compound  space group  system  method  remark  result
ordered Hf0.5Zr0.5O2  Pc  F–Y defect pair (FO–YHf), polar orthorhombic phase, Hf and Zr in alternate (001) planes, charge +1, spin 1/2, on the O site with 2 Hf and 1 Zr at a mean 2.11 Å, about C1 symmetry, nucleus: Y with 1 F at 2.20 Å and 6 O at 2.20 to 2.35 Å, part of the defect, 2.35 Å from the atom with the most spin  HSE06 hybrid DFT  a lower, rearranged state exists  site spin magnetisation (Voronoi-cell integration) -0.002 electrons; d-projected spin magnetization within the atom's PAW sphere -0.003 electrons; f-projected spin magnetization within the atom's PAW sphere 0.001 electrons
Pd_3/TaC(100) (clean surface)  -  lowest form found, unreacted with the surface  RPBE  the same calculation in r2SCAN+rVV10 missed its lab check  binding energy per atom relative to isolated adatoms (positive = bound) 0.27 eV; detachment energy of one atom to an isolated adatom 0.39 eV; cluster binding energy per atom with respect to atoms in vacuum (> 0 if bound) 2.90 eV
amorphous InGaZnO4 with 6.9 OH/nm²  -  gain peak (mostly the O-H stretch of hydrogen-bonded OH bonded to two Zn) in the infrared difference spectrum (after less before, reacting groups only, field normal to the surface, 20 cm-1 line width) of the step O-SiH3* + H2O → O-SiH2(OH)* + H2 (earlier: SiH3(NiPr2) binds at O-H and loses NiPr2 as HNiPr2), 1.2 nm² cell  r²SCAN+rVV10  not checked against measurements; one small patch, and a learned potential made the glass; the product may have lower forms  IR intensity gain per cell, expressed as a single line of equal peak height 49 km/mol
clean platinum (111) surface  -  ordered monolayer of the carboxylic acid C7H6O2 (R-COOH → RCOO* + ½ H2, R = phenyl), 4.28 molecules per nm², 2 per cell  rev-vdW-DF2  this kind of calculation missed its lab check; such tilts were far too large  average cant angle of the tails, measured from the surface normal 9 deg
O vacancy with added 2 H near the interface of SiO2 on Si(001) (model 3)  -  5.6 Å into the amorphous SiO2 from interface 1  TASK  one site in one model; one charge is only metastable; the passivant doesn't stay bonded at the defect; includes a wider rearrangement of the stack; its depth differs with its charge; the same calculation in HSE06 missed its lab check  (+2/0) charge transition level above the Si VBM -1.89 eV
α-quartz SiO2  P3221  F–Zr defect pair (FO–ZrSi), in its lowest form at each charge  r2SCAN meta-GGA  not checked against measurements  trace of the relaxation volume tensor for q = -1, E_F at the VBM 31.1 Å³; relaxation volume in charge state -1 with the Fermi level at the conduction band minimum 16.2 Å³; strain derivative of the defect formation energy, dE_f/dε, for biaxial tension in the (001) plane, q = -1, E_F at the VBM -143 meV/%; lowest slope of formation energy vs. tensile strain among defect orientations, uniaxial stress along [100], charge -1, Fermi level at the valence band maximum -115 meV/%; maximum strain derivative of the defect formation energy over orientations, uniaxial tension along [100], charge state -1, Fermi level at the VBM 2 meV/%
non-polar orthorhombic (Pbcn) HfO2 with Y on 9.38% of the cation sites and V on 9.38% of the cation sites  -  stress-free, one quasi-random Hf26Y3V3O64 cell  r²SCAN+rVV10  not checked against measurements  calculated band gap (counting any defect levels) 2.48 eV
Ni2Al3  P-3m1  interstitial B atom (B_i), another low site, B takes a site of Ni and pushes that atom out, B next to 8 Al and 3 Ni, host Ni displaced off the lattice sites, 0.23 Å from the nearest ideal Ni site  r2SCAN meta-GGA  -  net Bader charge of boron -2.02 e; Bader atomic volume of boron 17.8 Å³